reaction Ru(acac)2(CO)2* → Ru(acac)2(CO)* + CO* on Ru(0001) precovered with 7.5 O per nm², 1.59 nm² cell, acac: acetylacetonate
functional: RPBE//rev-vdW-DF2
energy of the transition state less that on the clean surface, both relative to the gas: 1.60 eV

the reaction Ni(tmeda)Cl2* → Ni(CH3N(CH2)CH2CH2N(CH3)CH3)Cl2* + H* on Ni/Si-terminated NiSi(111) precovered with 3.9 I per nm², 1.54 nm² cell, tmeda: tetramethylethylenediamine
functional: r2SCAN+rVV10//rev-vdW-DF2
remark: the same calculation in rev-vdW-DF2 missed its lab check on clean surfaces' barriers; the barrier may be too high, as the path starts above the reactants' lowest state; the barrier may be too low, as DFT didn't follow the whole path; may be bound too weakly, as this method favours another spin; it binds differently on the clean surface
energy of the transition state less that on the clean surface, both relative to the gas: 1.14 eV

reaction MoCp(CO)2(NO)* → Mo(CO)2(NO)* + (Cp)* on Mo(110) precovered with 11.4 O per nm², surface cell area 1.75 nm²
functional: optB88-vdW//rev-vdW-DF2
remark: the same calculation in rev-vdW-DF2 missed its lab check on clean surfaces' barriers; the layer has a lower arrangement that the search missed; the layer rearranges into a higher form than its reference, and a lower one may exist; the clean surface's value is doubtful
energy of the transition state less that on the clean surface, both relative to the gas: 3.51 eV

loss of one H atom from adsorbed BH3 to the Ir(111) surface, leaving BH2* and H*, at a chlorine precoverage of 7.8 atoms per nm², surface cell area 1.03 nm²
functional: optB88-vdW//rev-vdW-DF2
remark: the same calculation in rev-vdW-DF2 missed its lab check on clean surfaces' barriers; the search may have missed a lower arrangement of the layer; the saddle is mainly another motion than the bond's breaking; the clean surface's value is doubtful; further bonds break past the saddle
energy of the transition state less that on the clean surface, both relative to the gas: 0.96 eV

the reaction RhCl3* + Si* → RhCl2* + SiCl* on Rh(111) precovered with 9.9 Si per nm², 1.01 nm² cell
functional: optB88-vdW//rev-vdW-DF2
remark: the same calculation in rev-vdW-DF2 missed its lab check on clean surfaces' barriers; the clean surface's value is doubtful
energy of the transition state less that on the clean surface, both relative to the gas: -0.27 eV